DFT results

Within r²SCAN, CsCl-type TaW is found to have a states at Fermi level with spin-orbit coupling of 0.79 per eV per atom and a cohesive energy with spin-orbit coupling of 7.65 eV/atom.
orthorhombic SrMgIn2 intermetallic in Pnma was studied in r²SCAN, where its colour CIELAB (L*) equals 86, its colour CIELAB (a*) equals -2, its colour CIELAB (b*) equals 2 and its colour CIELAB (C*) equals 2.
tetragonal calcium iron silicide (CaFe4Si6) in I-42m was studied in r²SCAN, where its energy above hull equals 164 meV/atom, its cohesive energy equals 4.61 eV/atom and its density equals 4.68 g/cm³.
Within r2SCAN+rVV10, triclinic copper bromide (Cu2Br13) in P-1 is found to have an energy of formation of -0.10 eV per atom.
Sr4PdAg2 in C2/m was studied in r²SCAN, where its permittivity at 633 nm (ε1) equals -7.1 and its permittivity at 633 nm (ε2) equals 8.6.
Na3Mg2TcO6 in C2/m was studied in r²SCAN, where its field gradient Vzz (Mg) equals 0.60 ×10²¹ V/m², its field gradient's asymmetry (Mg) equals 0.33, its quadrupole coupling size (Mg) equals 2.87 MHz, its highest NQR line (Mg) equals 0.844 MHz, its field gradient Vzz (Tc) equals -10.3 ×10²¹ V/m² and its field gradient's asymmetry (Tc) equals 0.34.
Within r²SCAN, tetragonal BaPt2InSn intermetallic in P4/nmm is found to have a states at Fermi level with spin-orbit coupling of 0.42 per eV per atom.
tetragonal Sc2RhIr intermetallic in P4/mmm was studied in r²SCAN, where its states at the Fermi level equals 0.26 per eV per atom.
Within r²SCAN, orthorhombic gadolinium ruthenium oxide (Gd3RuO7) in Cmcm is found to have a largest spin moment within a sphere of 6.88 μB and a best other order less best altermagnet of -1.4 meV per magnetic atom.
VZn in P4/mmm was studied in r²SCAN, where its electrons per atom (filled shells, V 3d) equals 4.2, its band centre from the Fermi level (filled shells, V 3d) equals -1.36 eV, its electrons per atom (filled shells, Zn 3d) equals 9.9 and its band centre from the Fermi level (filled shells, Zn 3d) equals -7.18 eV.
tetragonal NiAu8 intermetallic in I4/mmm was studied in r²SCAN, where its volume equals 16.8 Å³ per atom.
monoclinic Y6Bi2Sb3Te in C2/m was studied in r2SCAN+rVV10, where its electrons per atom (filled shells, Y 4d) equals 2.0, its electrons per atom (filled shells, Bi 6s) equals 1.6, its band centre from the Fermi level (filled shells, Bi 6s) equals -11.18 eV, its electrons per atom (filled shells, Bi 6p) equals 3.9, its band centre from the Fermi level (filled shells, Bi 6p) equals -2.56 eV and its electrons per atom (filled shells, Sb 5s) equals 1.5.
Within r2SCAN + SOC, orthorhombic NbIBrCl2 in Immm is found to have a valence spin splitting of 0.00 meV, a valence spin splitting coefficient α of 0.00 eV Å, a conduction spin splitting of 0.00 meV and a conduction spin splitting coefficient α of 0.00 eV Å.
tetragonal BaNi2Al2 intermetallic in P4/nmm was studied in r²SCAN, where its field gradient Vzz (Ba) equals -9.20 ×10²¹ V/m², its field gradient's asymmetry (Ba) equals 0.00, its quadrupole coupling size (Ba) equals 52.5 MHz and its highest NQR line (Ba) equals 26.3 MHz.
Within r2SCAN+rVV10, monoclinic cesium rubidium silver phosphide (Cs3RbAg2P2) in Pm is found to have a mean electron mass of 0.41 electron masses.
monoclinic lithium barium cerium selenide (Li2Ba2CeSe5) in C2/m was studied in r2SCAN+rVV10, where its volume equals 27.2 Å³ per atom.